Task: estimate the ωB97X-D3(BJ) result for gaseous TiCpF (name: (cyclopentadienyl)fluorotitanium).
Answer: E_ZPE 2.332 eV

Task: estimate the ωB97X-D3(BJ) result for gaseous TaMe3⁺ (doublet, cation of: trimethyltantalum).
Answer: E_ZPE 2.789 eV

Task: estimate the ωB97X-D3(BJ) result for gaseous SbBr2(NH2)⁻ (doublet, anion of: amidodibromoantimony).
Answer: E_ZPE 0.730 eV, harmonic frequency of the softest vibrational mode 45 1/cm and harmonic wavenumber of the highest-frequency mode 3666 1/cm

Task: estimate the ωB97X-D3(BJ) result for gaseous ReOF4⁻ (singlet, anion of: tetrafluorooxorhenium).
Answer: E_ZPE 0.314 eV, harmonic frequency of the softest vibrational mode 62 1/cm and harmonic wavenumber of the highest-frequency mode 1102 1/cm

Task: estimate the ωB97X-D3(BJ) result for gaseous PbOF⁺ (singlet, cation of: fluorooxolead) (remark: a ground state's spin is unsure).
Answer: E_ZPE 0.105 eV

Task: estimate the ωB97X-D3(BJ) result for gaseous AlMe2(NH2)⁻ (doublet, anion of: amidodimethylaluminium) (remark: more diffuse functions might bind the anion more; the ion is at best metastable).
Answer: E_ZPE 2.585 eV

Task: estimate the ωB97X-D3(BJ) result for gaseous HfCl3(NCO)⁺ (doublet, cation of: trichloro(isocyanato)hafnium).
Answer: E_ZPE 0.414 eV, harmonic frequency of the softest vibrational mode 19 1/cm and harmonic wavenumber of the highest-frequency mode 1981 1/cm

Q: What does ωB97X-D3(BJ) give for gaseous CH2=C=CH2⁺ (doublet, cation of: allene)?
A: The E_ZPE is 1.440 eV, the harmonic frequency of the softest vibrational mode is 325 1/cm and the harmonic wavenumber of the highest-frequency mode is 3204 1/cm.

Q: What does ωB97X-D3(BJ) give for gaseous MnCl3⁺ (sextet, rearranged, cation of: manganese trichloride)?
A: The E_ZPE is 0.088 eV.

Q: What does ωB97X-D3(BJ) give for gaseous SnClBr2 (name: dibromochlorotin)?
A: The E_ZPE is 0.072 eV.

Task: estimate the ωB97X-D3(BJ) result for gaseous SiH3(dmp)⁺ (doublet, rearranged, cation of: (3-dimethylaminopropyl)silane).
Answer: E_ZPE 5.448 eV

Task: estimate the ωB97X-D3(BJ) result for gaseous TeHI (name: hydridoiodotellurium).
Answer: E_ZPE 0.191 eV